Simulation summary

Compound & Symmetry & Theory & Result & observed \\
\hline
IrPd6Ge & Fm-3m & r2SCAN meta-GGA & crystal density 12.74 g cm⁻³; decomposition energy (negative if stable) 132 meV atom⁻¹; atomization energy per atom 4.54 eV/atom; N(E$_F$) 0.83 per eV per atom & - \\
Be2Mn2Al3Rh5Se16 & P2/m & r2SCAN meta-GGA & crystal density 5.87 g cm⁻³; decomposition energy (negative if stable) 26 meV atom⁻¹ & - \\
MgAgAu14 & P4/mmm & r2SCAN+rVV10 & crystal density 17.49 g cm⁻³; decomposition energy (negative if stable) 3 meV atom⁻¹; atomization energy per atom 3.76 eV/atom; N(E$_F$) 0.26 per eV per atom & - \\
LiGa$_2$ & R$\bar{3}$m, No. 166 & r2SCAN meta-GGA & crystal density 4.78 g cm⁻³; decomposition energy (negative if stable) 106 meV atom⁻¹; atomization energy per atom 2.61 eV/atom; N(E$_F$) 0.33 per eV per atom & - \\
half-Heusler TaIrGe & - & r2SCAN meta-GGA & crystal density 13.82 g cm⁻³; decomposition energy (negative if stable) -194 meV atom⁻¹; atomization energy per atom 6.99 eV/atom & - \\
BeGeAs2 & I-42d & r2SCAN+rVV10 & crystal density 4.91 g cm⁻³; decomposition energy (negative if stable) -66 meV atom⁻¹; atomization energy per atom 3.76 eV/atom & - \\
ordered Mg$_{2.5}$Zn$_{0.5}$Sb$_2$ & P3m1, No. 156 & r2SCAN meta-GGA & crystal density 4.41 g cm⁻³; decomposition energy (negative if stable) 24 meV atom⁻¹; atomization energy per atom 2.43 eV/atom & - \\
antiperovskite Ca$_3$SnO & Pm$\bar{3}$m, No. 221 & r2SCAN meta-GGA & crystal density 3.79 g cm⁻³; decomposition energy (negative if stable) -60 meV atom⁻¹; atomization energy per atom 4.27 eV/atom & - \\
UCdPN & P4/nmm, No. 129 & r2SCAN meta-GGA & crystal density 9.01 g cm⁻³; decomposition energy (negative if stable) 120 meV atom⁻¹; atomization energy per atom 4.61 eV/atom & - \\
BaCu3AuTe2 & P4/nmm & DFT (PBEsol) & crystal density 8.60 g cm⁻³; decomposition energy (negative if stable) 80 meV atom⁻¹; N(E$_F$) 0.11 per eV per atom & - \\
ordered CdSn$_{0.25}$Ge$_{0.5}$Si$_{0.25}$As$_2$ & P2, No. 3 & r2SCAN+rVV10 & crystal density 5.49 g cm⁻³; decomposition energy (negative if stable) 4 meV atom⁻¹; atomization energy per atom 3.04 eV/atom & - \\
thallium indium diselenide & R$\bar{3}$m, No. 166 & r2SCAN meta-GGA & crystal density 7.27 g cm⁻³; decomposition energy (negative if stable) 25 meV atom⁻¹; atomization energy per atom 3.04 eV/atom & TlInSe2 (tetragonal, I4/mcm): density = 7.18 g/cm³ (single crystal, 293 K) \\
NdNa$_3$Cl$_6$ & R3, rhombohedral & r2SCAN+rVV10 & crystal density 2.69 g cm⁻³; decomposition energy (negative if stable) 46 meV atom⁻¹ & - \\
Cu$_3$Zn$_5$Al$_3$ & R3m, No. 160 & r2SCAN meta-GGA & crystal density 6.61 g cm⁻³; decomposition energy (negative if stable) 74 meV atom⁻¹; atomization energy per atom 2.78 eV/atom; N(E$_F$) 0.21 per eV per atom & - \\
Pb$_8$S$_{11}$ & C2, No. 5 & optB86b-vdW & crystal density 6.75 g cm⁻³; decomposition energy (negative if stable) 21 meV atom⁻¹ & - \\
CoNi$_8$ & I4/mmm, No. 139 & r2SCAN meta-GGA & crystal density 9.27 g cm⁻³; decomposition energy (negative if stable) -2 meV atom⁻¹; atomization energy per atom 4.65 eV/atom; N(E$_F$) 0.81 per eV per atom & - \\
MnMo$_2$O$_4$ & Fd$\bar{3}$m, No. 227 & r2SCAN+U & crystal density 5.88 g cm⁻³; decomposition energy (negative if stable) -41 meV atom⁻¹ & - \\
Cs$_2$RbSrSiS$_4$I & P2$_1$/c, No. 14 & r2SCAN meta-GGA & crystal density 3.49 g cm⁻³; decomposition energy (negative if stable) 16 meV atom⁻¹; atomization energy per atom 3.79 eV/atom & - \\
tetragonal aluminum sulfide & - & HSE06 hybrid DFT & crystal density 2.69 g cm⁻³ & Al2S3 (wurtzite, P63mc): density = 2.55 g/cm³ \\
Sc$_2$Nb$_2$VIn & P4/mmm, No. 123 & DFT (PBEsol) & crystal density 6.47 g cm⁻³; decomposition energy (negative if stable) 139 meV atom⁻¹; N(E$_F$) 1.32 per eV per atom & - \\
Fe$_4$CoNi & C2/m, No. 12 & r2SCAN meta-GGA & crystal density 8.22 g cm⁻³; decomposition energy (negative if stable) 82 meV atom⁻¹; atomization energy per atom 4.71 eV/atom; N(E$_F$) 0.95 per eV per atom & - \\
defect chalcopyrite zinc indium selenide & - & r2SCAN+rVV10 & crystal density 5.41 g cm⁻³; decomposition energy (negative if stable) -19 meV atom⁻¹; atomization energy per atom 3.28 eV/atom & density = 5.36 g/cm³ (tetragonal, directly measured, not X-ray) \\
Hf$_4$C$_3$Cl$_2$ & P$\bar{3}$m1, No. 164 & r2SCAN meta-GGA & crystal density 9.60 g cm⁻³; decomposition energy (negative if stable) 13 meV atom⁻¹; atomization energy per atom 7.07 eV/atom; N(E$_F$) 0.14 per eV per atom & - \\
TlBi2 & P6/mmm & optB86b-vdW & crystal density 10.94 g cm⁻³; N(E$_F$) 0.503 per eV per atom & - \\